First-principles data

At the DFT-HSE06 level, O-vacancy defect near the interface of an amorphous La<sub>2</sub>O<sub>3</sub> film on amorphous HfO<sub>2</sub> (a-La<sub>2</sub>O<sub>3</sub> side, 1.2 Å from interface 1, local coordination 1 Hf + 3 La) (remark: one site in one model; the glass itself may hold the carrier; this method missed its lab check) shows a charge transition level above the a-La<sub>2</sub>O<sub>3</sub> VBM for -1 → -2, at the fixed geometry of the initial charge state of 5.00 eV, a Franck-Condon relaxation energy in charge state -2 after the vertical transition from -1 of 0.45 eV, a charge transition level above the a-La<sub>2</sub>O<sub>3</sub> VBM for -2 → -1, at the fixed geometry of the initial charge state of 3.94 eV, a Franck-Condon relaxation energy in charge state -1 after the vertical transition from -2 of 0.61 eV and a total mass-weighted displacement, -1/-2 of 3.9 amu^½ Å.